First-principles data

compound; symmetry; case; theory; ionization energy [eV]
InGa₂N₃(100) surface; Cmc2₁; 5.0-Å-thick slab; revPBE+D3(BJ); 5.84
SnGeSe₄; P2/m; 2D slab, N = 2 layers; r²SCAN+rVV10; 6.07
HfGeTe₄(110) surface; Cmc2₁; 11.5-Å-thick slab; DFT (PBE); 4.76
CdHgS₂(100) surface; Pca2₁; 10.8-Å-thick slab; HSE06@PBE; 6.41
Ga₅As₃Sb₂(010) surface; Cm; 4.2-Å-thick slab; DFT (PBE); 5.06
hafnium trisulfide (HfS₃); -; 2D slab; r2SCAN meta-GGA; 6.24
GeSc₂SeTe₃(100) surface; Imm2; 14.3-Å-thick slab; PW91; 4.72
SiGe₅C₆(101̄0) surface; P31m; 4.8-Å-thick slab; HSE06 hybrid DFT; 5.27